First-principles data

DD-PBE0 on HSE06 geometries run on m-zirconia, vacancy–hydrogen defect pair (V_O–Hᵢ), charge -2, spin 1/2, on the O site with 4 Zr at a mean 2.21 Å, about C1 symmetry, nucleus: Zr with 1 H at 1.98 Å and 6 O at 2.12 to 2.31 Å, 3.28 Å from the atom with the most spin (remark: not checked against measurements) finished: ⁹¹Zr quadrupole coupling constant C_Q = -15.3 MHz